DFT results

With DFT (LDA), we obtain for MoTiS4 in P-6m2, No. 187 (remark: doubtful) a D(E) averaged from about 0.2 eV below to about 0.2 eV above EF of 0.230 states/eV per atom.
Calculations on ordered Mo0.5W0.5 in P4/mmm, No. 123 with DFT (PBE) yield a density of 14.25 g/cm^3, a ⟨dNN⟩ of 2.670 Å, a unit-cell parameter a of 2.670 Å, a unit-cell parameter c of 4.573 Å and an avg. NN distance at the W site (12 neighbors) of 2.867 Å.
With MACE-MPA-0 (machine-learned potential), we obtain for ilmenite-type magnesium metagermanate in R-3, No. 148 a minimum optical phonon frequency ω_min at the Γ point (imaginary modes negative) of 184.4 1/cm.
Calculations on GeCuPF in P4/mmm with PET-MAD-S 1.6 (machine-learned potential) yield a bulk modulus of 89 GPa.
Calculations on SnZnS3 in P3m1, No. 156 (relaxed from the Cm phase) with PBE+D3(BJ) yield a cell volume per atom of 22.2 Å³/atom.
With DFT (PBEsol), we obtain for CrTiCN in Cm a formation energy from the elements of -0.86 eV per atom.
Calculations on VW2ZrSi4 in Pm, No. 6 with SevenNet-l3i5 (machine-learned potential) yield a cell volume per atom of 14.7 Å³/atom.
Calculations on PbRb2SeSO6 in R-3m, No. 166 with hybrid DFT (HSE06) yield a calculated VBM–CBM gap of 4.53 eV.
Calculations on GdPtHgMg in F-43m (at 3 GPa) with DFT (PBEsol) yield a D(E) averaged from about 0.2 eV below to about 0.2 eV above EF of 0.593 states/eV per atom, a spin polarisation in the vicinity of the Fermi level of -4.38 % and a highest spin magnetic moment among all atomic sites of 6.981 μB.
Calculations on Cr4KCsAs4 in C2/m, No. 12 with DFT (LDA) yield a D(E) averaged from about 0.2 eV below to about 0.2 eV above EF of 0.342 states/eV per atom.
With GW (G₀W₀@PBE), we obtain for zirconium silicate (ZrSiO4) in Cmmm, No. 65 a calculated VBM–CBM gap of 3.13 eV. In the lab, ZrSiO4 (phase not stated) shows a band gap of 6.5 eV.
With Stillinger-Weber (force field), we obtain for Hg6SeSTe4 in C222 a minimum optical phonon frequency ω_min at the Γ point (imaginary modes negative) of 45.76 1/cm.
Calculations on silica (SiO2) in P6222, No. 180 with DFT (PBE) yield a formation energy from the elements of -2.79 eV per atom. When SiO2 (cristobalite) is measured, the formation enthalpy is -909.5 kJ/mol (298 K).
Calculations on PtSr2SO6 in I4/m, No. 87 with DFT (PBEsol) (remark: doubtful: it includes the strain energy of another functional's geometry) yield a formation energy from the elements of -1.64 eV per atom.
With PET-OMat-S (machine-learned potential), we obtain for Pd7Se2 in P21/c, No. 14 ((010) biaxial strain, ε = -3.6%) an energy difference ΔE with respect to the unstrained lattice of 16.37 meV per atom and an average in-plane stress (tensile positive) of -4.553 GPa.
With rev-vdW-DF2, we obtain for GeMoCSn in R3m, No. 160 a formation energy from the elements of 0.55 eV per atom.